At the PET-OMat-S (machine-learned potential) level, Ti$_{6}$Mn$_{4}$FeRu (I4/mmm, no. 139) shows a Hill-averaged shear modulus G$_{H}$ of 66.53 GPa, a polycrystalline Young's modulus (Hill) of 176.3 GPa, a highest Γ-point phonon frequency of the simulation cell of 309.1 cm-1, a mixing energy relative to Ti$_{3}$Mn$_{2}$Fe and Ti$_{3}$Mn$_{2}$Ru in the P4/mmm structure of 3.293 meV atom⁻¹, a Voigt-Reuss-Hill Poisson ratio ν$_{VRH}$ of 0.325 and an isotropic aggregate V$_{P}$ of 6.132 km/s. According to PBEsol, Mo3Nb3Pt2 (R32) has an atomic volume of 16.1 Å³ per atom. According to r2SCAN+rVV10, Sc$_{3}$NiAu$_{2}$ (P4/mmm, no. 123) has a N(E) within ~0.2 eV of E$_{F}$ of 0.648 states/eV per atom. According to PBEsol, CrAs2 (C2/m) (+4.5% uniaxial strain along [001]) has an atomic volume of 15.1 Å³ per atom. At the r2SCAN+D4 level, Sr$_{2}$Au$_{4}$ZnAgAl$_{4}$ (C2/m, no. 12) (under an applied pressure of 0.5 GPa) shows an atomic volume of 20.6 Å³ per atom. According to r2SCAN-L, TaRhCoZn (I$\bar{4}$m2, no. 119) (under an applied pressure of 20 GPa) has a N(E) within ~0.2 eV of E$_{F}$ of 0.348 states/eV per atom and an average Fermi velocity of 5.456 10⁵ m/s. At the SevenNet-0 (machine-learned potential) level, YScB$_{4}$ (Immm, no. 71) shows a lowest zone-centre optic mode frequency (negative when imaginary) of 184.3 cm-1. At the PBEsol level, HfIr2Cu (I4/mmm) (on the lattice of TaIr2Cu) shows a N(E) within ~0.2 eV of E$_{F}$ of 0.704 states/eV per atom, an average Fermi velocity of 4.084 10⁵ m/s, a directionally averaged bare plasma frequency of 5.296 eV, an intraband plasma frequency ω$_{p}$ (E ∥ ab) of 5.557 eV, an unscreened plasma frequency along c of 4.733 eV and a ρ × λ (directional average) of 9.720 10⁻¹⁶ Ω m². According to WC, Ca$_{3}$Ag$_{2}$ (P$\bar{3}$m1, no. 164) has a N(E) within ~0.2 eV of E$_{F}$ of 0.848 states/eV per atom. At the vdW-DF3-opt2 level, In$_{5}$Ga$_{2}$P$_{3}$As$_{4}$ (R3m, no. 160) (remark: doubtful: it includes the strain energy of another functional's geometry) shows a formation energy from the elements of -0.20 eV per atom. At the r2SCAN level, Mg3Ca (Pm-3m) (on the lattice of Mg3Y) shows a N(E) within ~0.2 eV of E$_{F}$ of 0.566 states/eV per atom. According to r2SCAN+D3(BJ), Sr$_{3}$Cu$_{2}$AgAs$_{3}$ (R32, no. 155) has a N(E) within ~0.4 eV of E$_{F}$ of 0.179 states/eV per atom and a mixing energy relative to SrCuAs and SrAgAs in the P$\bar{6}$m2 structure of 0.495 meV atom⁻¹.